DFT results

Crystal; Symmetry; Functional; Bulk modulus [GPa]; experiment
Sc3RhO; Cmcm; r2SCAN; 125; -
BaBiO3; Pm-3m; r2SCAN; 122; BaBiO3 (C2/m): bulk modulus = 157 GPa (high-pressure X-ray diffraction)
indium(II) sulfide; Pnnm; r2SCAN; 27; -
BaZnO2; P3121; r2SCAN; 93; -
N1 Ti1 Zr1; Pmmn; r2SCAN; 162; -
As1 Mg2 Mn1 O6; P1; r2SCAN+U; 178; -
Sr2Cd15Sn2; R-3m; r2SCAN; 51; -
Ba2 Ca1 O3; P-3m1; r2SCAN; 84; -
Ba3Nb4O12; Im-3m; r2SCAN; 192; -
Au1 Ca2 Rh3; R-3m; r2SCAN; 122; -
Au2 Ca1 Zn3; P6/mmm; r2SCAN; 91; -
Ge2 Te3; P-31m; r2SCAN; 22; -